DFT results

| formula | space group | method | result |
|---|---|---|---|
| GeTa₃(PO₄)₆ | R3, No. 146 | DFT-r2SCAN | elastic constant C15 4.4 GPa |
| In₂HfI₂Cl₄ | C2/m, No. 12 | r²SCAN+rVV10 | energy spacing of the two uppermost valence bands 0.27 eV |
| LaZn₂Ge | P4/mmm, No. 123 | DFT-r2SCAN | ω_p 5.41 eV; rms electron group velocity at E_F 7.85 ×10⁵ m/s; resistivity–mean free path product (ρλ) 13.8 ×10⁻¹⁶ Ω m²; plasma frequency along the direction where it is lowest 5.30 eV; largest principal value of ω_p 5.62 eV; ρλ product along the best axis 13.3 ×10⁻¹⁶ Ω m² |
| K₂LuIrO₆ | Fm-3m, No. 225 | DFT-r2SCAN | K 3p orbital occupancy per atom 5.9; band center ε_3p − E_F of occupied K states -12.01 eV; Lu 5d orbital occupancy per atom 1.3; band center ε_5d − E_F of occupied Lu states -3.19 eV; Lu 4f orbital occupancy per atom 14; band center ε_4f − E_F of occupied Lu states -2.56 eV |
| CeInGa₂I₆ | R3, No. 146 | r²SCAN+U | ΔH_f -0.89 eV/atom |
| C₁₂H₁₀Cl₂HgN₄ | P-1, No. 2 | r²SCAN+rVV10 | elastic shear modulus 5.4 GPa; elastic modulus (E) 14.3 GPa; Poisson's ratio 0.33; theoretical density 2.43 g/cm^3; bulk modulus −V(∂P/∂V) 13.9 GPa; universal anisotropy index A^U 4.8 |
| Mg₂CoSn₂ | P2₁/m, No. 11 | DFT-r2SCAN | mean net atomic charge of Mg from Bader analysis 1.51 e; mean net atomic charge of Co from Bader analysis -0.98 e; mean net atomic charge of Sn from Bader analysis -1.02 e |
| CaIrPtGe₂ | I-4m2, No. 119 | DFT-r2SCAN | resistivity × MFP, worst axis 19.8 ×10⁻¹⁶ Ω m² |
| Ag₃GeCl₂F₆ | C2/m, No. 12 | DFT-r2SCAN | g(E_F) 0.30 per eV per atom |
| C₈H₁₄N₄O | P-1, No. 2 | r²SCAN+rVV10 | C 2p orbital occupancy per atom 2.7; normalized first moment of the occupied C 2p projected density of states about the VBM -5.65 eV; H 1s orbital occupancy per atom 0.6; normalized first moment of the occupied H 1s projected density of states about the VBM -5.67 eV; O 2p orbital occupancy per atom 4.7; normalized first moment of the occupied O 2p projected density of states about the VBM -4.02 eV |
| Pd₆GeSb | P4/mmm, No. 123 | DFT-r2SCAN | calculated band gap E_g 0.00 eV |
| Rb₂LiCuCl₄ | Fddd, No. 70 | r²SCAN+rVV10 | V/N 25.9 A^3/atom |